Relaxed structures from a DFT study of atomic H adsorbed on Si-terminated CoSi2(111) precovered with 3.4 acac per nm²

They can include metastable forms and reference structures, such as a clean host or a free molecule. Learned potentials proposed many of the starting structures, and made any amorphous part.

A slab (C25Co48H35O10Si96), relaxed in rev-vdW-DF2 with the first 72 atoms held:
214
Lattice="13.1029 0 0 -6.5515 11.3475 0 0 0 30" pbc="T T F"
Si 4.368 0 6
Si 10.919 0 6
Si 1.092 1.891 6
Si 7.643 1.891 6
Si -2.184 3.783 6
Si 4.368 3.783 6
Si 1.092 5.674 6
Si 7.643 5.674 6
Si -2.184 7.565 6
Si 4.368 7.565 6
Si -5.46 9.456 6
Si 1.092 9.456 6
Co 2.184 0 6.772
Co 8.735 0 6.772
Co -1.092 1.891 6.772
Co 5.46 1.891 6.772
Co 2.184 3.783 6.772
Co 8.735 3.783 6.772
Co -1.092 5.674 6.772
Co 5.459 5.674 6.772
Co -4.368 7.565 6.772
Co 2.184 7.565 6.772
Co -1.092 9.456 6.772
Co 5.459 9.456 6.772
Si 0 0 7.544
Si 6.551 0 7.544
Si 3.276 1.891 7.544
Si 9.827 1.891 7.544
Si 0 3.783 7.544
Si 6.551 3.783 7.544
Si -3.276 5.674 7.544
Si 3.276 5.674 7.544
Si 0 7.565 7.544
Si 6.551 7.565 7.544
Si -3.276 9.456 7.544
Si 3.276 9.456 7.544
Si 2.184 0 9.088
Si 8.735 0 9.088
Si -1.092 1.891 9.088
Si 5.46 1.891 9.088
Si 2.184 3.783 9.088
Si 8.735 3.783 9.088
Si -1.092 5.674 9.088
Si 5.459 5.674 9.088
Si -4.368 7.565 9.088
Si 2.184 7.565 9.088
Si -1.092 9.456 9.088
Si 5.459 9.456 9.088
Co 0 0 9.861
Co 6.551 0 9.861
Co 3.276 1.891 9.861
Co 9.827 1.891 9.861
Co 0 3.783 9.861
Co 6.551 3.783 9.861
Co -3.276 5.674 9.861
Co 3.276 5.674 9.861
Co 0 7.565 9.861
Co 6.551 7.565 9.861
Co -3.276 9.456 9.861
Co 3.276 9.456 9.861
Si 4.368 0 10.633
Si 10.919 0 10.633
Si 1.092 1.891 10.633
Si 7.643 1.891 10.633
Si -2.184 3.783 10.633
Si 4.368 3.783 10.633
Si 1.092 5.674 10.633
Si 7.643 5.674 10.633
Si -2.184 7.565 10.633
Si 4.368 7.565 10.633
Si -5.46 9.456 10.633
Si 1.092 9.456 10.633
Si 3.286 1.888 12.175
Si 9.857 1.853 12.177
Si -0.043 3.778 12.18
Si 6.503 3.768 12.168
Si -3.254 5.688 12.165
Si 3.3 5.667 12.184
Si -0.001 7.566 12.181
Si 6.524 7.57 12.184
Si 3.291 9.446 12.194
Si -3.294 9.456 12.183
Si -0.009 11.316 12.169
Si 6.521 11.327 12.178
Co 7.632 1.848 12.89
Co 1.071 1.878 12.89
Co 1.085 5.673 12.915
Co 7.63 5.689 12.9
Co 1.097 9.447 12.939
Co 7.599 9.445 12.934
Co -2.182 11.343 12.938
Co 10.897 3.787 13.034
Co -2.179 7.575 12.955
Co 4.38 7.561 13.009
Co 4.382 11.32 13.035
Co 4.358 3.765 13.076
Si 8.675 3.759 13.467
Si 2.144 3.78 13.578
Si -1.08 1.879 13.733
Si 5.497 1.863 13.731
Si -1.075 5.693 13.711
Si 5.485 5.665 13.725
Si -4.363 7.583 13.661
Si 2.185 7.555 13.685
Si -1.076 9.468 13.723
Si -4.377 11.337 13.655
Si 2.195 11.339 13.71
Si 5.45 9.445 13.828
Si 1.175 1.93 15.171
Si 7.777 1.97 15.189
Si 1.192 5.621 15.248
Si 7.763 5.703 15.198
Si 1.146 9.404 15.236
Si 7.63 9.451 15.24
Si -2.217 11.344 15.225
Si -2.064 7.636 15.289
Si 4.614 3.629 15.445
Si -1.93 3.751 15.383
Si 4.462 7.536 15.357
Si 4.311 11.325 15.399
Co 8.963 3.841 15.639
Co 2.39 3.726 15.804
Co -4.256 7.608 15.94
Co 8.583 0.04 15.976
Co 5.704 1.739 16.023
Co -0.93 1.801 16.048
Co 5.594 5.602 16.012
Co -0.98 5.703 16.004
Co 2.266 7.511 15.966
Co -4.467 11.332 15.951
Co -1.003 9.582 16.084
Co 5.469 9.419 16.194
Si 9.898 1.941 16.631
Si -3.197 5.717 16.645
Si 6.699 7.473 16.591
Si 0.076 7.608 16.643
Si -3.247 9.52 16.634
Si 3.341 1.746 16.675
Si 0.21 3.788 16.736
Si 6.883 3.782 16.667
Si 3.347 5.624 16.733
Si 3.211 9.466 16.767
Si 0.354 0.451 17.306
Si -0.3 10.775 17.835
O 5.666 1.075 17.957
O 6.169 10.285 18.04
O 1.379 11.076 17.969
O 9.624 1.956 18.306
O 7.203 3.478 18.334
O 9.452 5.267 18.27
C 4.279 1.317 18.408
O 0.787 4.093 18.393
O 3.459 5.519 18.471
C 2.473 10.243 18.516
H 4.696 3.433 18.709
H -1.186 5.938 18.791
O 0.745 1.173 18.888
H -4.232 7.856 18.887
H 1.269 8.453 18.902
H 4.805 8.355 19.075
C 10.129 1.115 19.25
C 4.201 2.603 19.23
H 6.443 7.741 19.169
C 3.816 0.187 19.26
H 3.138 2.871 19.339
C 0.574 4.971 19.346
C 8.831 5.779 19.309
C 6.286 9.871 19.291
C 3.364 11.131 19.318
C 1.967 9.125 19.422
O -0.675 10.341 19.451
H 2.799 0.256 19.624
C 7.463 3.726 19.582
C 5.768 8.517 19.585
H -1.491 4.472 19.715
C -0.825 5.343 19.66
C 2.995 5.592 19.687
C -3.925 7.165 19.702
H 2.827 8.514 19.734
H -1.322 2.344 19.803
H -2.834 7.279 19.776
C -1.95 10.598 19.844
H 6.743 1.755 20.05
C 7.977 4.954 20.036
C 0.687 0.646 20.084
C 1.648 5.519 20.053
H 4.637 2.476 20.233
H 3.847 10.632 20.164
C 10.909 1.87 20.281
H 5.028 5.938 20.291
H 1.475 9.532 20.319
C 6.812 10.683 20.296
C 7.205 2.611 20.553
H -0.896 5.95 20.572
H 8.701 7.465 20.644
H 10.289 2.685 20.692
C 4.042 5.802 20.75
H 5.667 8.359 20.667
H 8.159 2.28 20.993
H 0.776 2.569 21.017
H 1.409 5.937 21.036
H -2.026 8.765 20.968
C -2.361 9.808 21.047
H 11.241 1.225 21.105
H 7.794 5.213 21.083
C 1.113 1.54 21.207
H -3.449 9.84 21.197
H 2.214 1.57 21.274
H 6.812 10.293 21.313
H 6.569 2.953 21.386
H 4.084 4.926 21.418
H 3.8 6.675 21.378
H -1.873 10.234 21.941
H 0.718 1.188 22.169
